According to r2SCAN on HSE06 geometries, a $\mathrm{F_{i}}$-$\mathrm{C_{O}}$ pair in α-quartz silicon dioxide (charge 0, spin 1/2, about C1 symmetry, nucleus: O with 2 Si at 1.61 to 1.62 Å, 2.74 Å from the atom with the most spin) (remark: in a test radical the isotropic part was over 25% off the all-electron value) has a ¹⁷O A$_{iso}$ of -10.5 MHz and a ¹⁷O anisotropic hfi parameter (A∥ − a)/2 of -2.48 MHz. At the DD-PBE0 on HSE06 geometries level, the point defect $\mathrm{W_{Hf}}$ in monoclinic hafnium dioxide [P2$_1$/c, no. 14] (charge -2, spin 1, about C1 symmetry, nucleus: O with 3 Hf at 2.14 to 2.20 Å and 1 W at 2.36 Å, 2.36 Å from the atom with the most spin) (remark: this charge is never the stable one) shows a ¹⁷O A$_{iso}$ of -7.75 MHz, a ¹⁷O anisotropic hfi parameter (A∥ − a)/2 of -1.50 MHz, a ¹⁷O quadrupole coupling constant of -0.67 MHz and a net unpaired spin inside the atomic Voronoi polyhedron of 0.058 electrons. At the HSE06 level, the point defect $\mathrm{Y_{Al}}$ in corundum (aluminium oxide) (charge +1, spin 1/2, about C1 symmetry, nucleus: O with 3 Al at 1.86 to 1.95 Å and 1 Y at 2.14 Å, 2.25 Å from the atom with the most spin) shows a ¹⁷O A$_{iso}$ of -42.8 MHz, a ¹⁷O anisotropic hfi parameter (A∥ − a)/2 of -33.8 MHz, a ¹⁷O quadrupole coupling constant of -2.93 MHz, an asymmetry parameter η of 0.56, a net unpaired spin inside the atomic Voronoi polyhedron of 0.195 electrons and a local s-channel spin population (PAW-sphere projection) of 0.007 electrons. According to HSE06, a vacancy of Si in Si2N2O [Cmc21] (charge -1, spin 1/2, about C1 symmetry, nucleus: O with 2 Si at 1.63 Å, 2.59 Å from the atom with the most spin) (remark: this charge is never the stable one) has a ¹⁷O A$_{iso}$ of -9.66 MHz, a ¹⁷O anisotropic hfi parameter (A∥ − a)/2 of -8.24 MHz, a ¹⁷O quadrupole coupling constant of -5.27 MHz, an asymmetry parameter η of 0.18, a net unpaired spin inside the atomic Voronoi polyhedron of 0.044 electrons and a local s-channel spin population (PAW-sphere projection) of 0.001 electrons.